Q: What does HSE06 give for NaDyO2 in I41/amd (remark: 4f levels left out)?
A: The calculated band gap is 5.87 eV.

Task: estimate the r2SCAN result for the (100) surface plane of hafnon (hafnium silicate).
Answer: r2SCAN molecular adsorption energy of H2 -0.15 eV

Task: estimate the r2SCAN result for the (101) surface of Li2ZnSnSe2S2 in P21.
Answer: surface energy γ 0.32 J m⁻²

Q: What does r2SCAN give for the (110) surface of Sc2Os in I4/mcm?
A: The work function Φ is 3.01 eV.

Q: What does r2SCAN+rVV10 give for Ta2PdTe4 in P-3m1, #164?
A: The net magnetic moment μ is 0.00 μB per atom.

Q: What does r2SCAN give for the (011) surface of La3NiBi in Pnma?
A: The surface energy γ is 0.79 J m⁻².

Task: estimate the r2SCAN result for ZnAlAsTe in Pmn21.
Answer: heat of formation -0.55 eV per atom

Task: estimate the r2SCAN result for Chevrel-phase lanthanum molybdenum sulfide.
Answer: volume per atom 18.8 Å³/atom

Task: estimate the r2SCAN result for sodium bismuth sulfide (NaBiS2) in Fd-3m, #227.
Answer: volume per atom 23.9 Å³/atom

Q: What does r2SCAN give for Cu3Sn in P4/nmm, #129?
A: The formation energy ΔEcp relative to the most competing phases is 114 meV atom⁻¹ and the N(EF) is 0.38 per eV per atom.

Task: estimate the r2SCAN+rVV10 result for Cs2Pd4Al3Ge2 in P-3m1.
Answer: net magnetic moment μ 0.00 μB per atom

Task: estimate the r2SCAN result for KCuNpS3 in Cmcm, #63.
Answer: crystallographic density Dx 5.07 g/cm3, formation energy ΔEcp relative to the most competing phases -70 meV atom⁻¹ and atomisation energy per atom 4.54 eV per atom

Task: estimate the r2SCAN+U result for Mg3NiO4 in Cmcm, #63.
Answer: incompressibility 134 GPa

Task: estimate the r2SCAN+D4 result for YCuTe2 in P-3m1.
Answer: volume per atom 28.6 Å³/atom

Task: estimate the r2SCAN+rVV10 result for the Ca2Y2HfSi3O13 (010) surface in P-1, #2.
Answer: E_vac − E_VBM (semilocal DFT) 6.36 eV and electron affinity (semilocal DFT) 0.67 eV

Q: What does r2SCAN give for Cs2NaYH3F3 in R-3m, #166?
A: The incompressibility is 25 GPa.

Task: estimate the r2SCAN result for NaTi6O12 in C2/m.
Answer: crystallographic density Dx 3.66 g/cm3, formation energy ΔEcp relative to the most competing phases 7 meV atom⁻¹, atomisation energy per atom 6.55 eV per atom and N(EF) 0.35 per eV per atom

Task: estimate the r2SCAN result for SrAg3F6 in Cmmm.
Answer: net magnetic moment μ 0.00 μB per atom

Task: estimate the PBEsol result for the C14 HfAl2 (11-20) surface in P63/mmc, #194.
Answer: work function Φ 4.30 eV

Q: What does r2SCAN give for the CaCdO2 (10-14) surface in R-3m, #166?
A: The surface energy γ is 0.76 J m⁻².

Q: What does r2SCAN give for Mg3PN in Pnma, #62?
A: The incompressibility is 96 GPa.

Task: estimate the LDA result for Ta3ZnSi5 in C2, #5.
Answer: incompressibility 195 GPa

Task: estimate the r2SCAN result for Sc2Si2Te3Se3 in P1.
Answer: heat of formation -1.00 eV per atom

Q: What does r2SCAN give for the Sc5Ir4Ga (100) surface in Cmmm, #65?
A: The surface energy γ is 1.76 J m⁻².